reaction Mo(PhEt)2* + O* → Mo(PhEt)* + cyclo[C(CH2CH3)CHCH(O)CHCHCH]* on Mo(111), PhEt: ethylbenzene; r²SCAN+rVV10//rev-vdW-DF2 (remark: the same calculation in rev-vdW-DF2 missed its lab check; only an estimate, as no saddle converged; the top lies below the separated reactants or products); activation barrier from the separately adsorbed reactants: -0.18 eV
the reaction CH3C* + O* → CH2C* + OH* on Ru(10-11); optB88-vdW//rev-vdW-DF2 (remark: the same calculation in rev-vdW-DF2 missed its lab check); activation barrier from the separately adsorbed reactants: 1.51 eV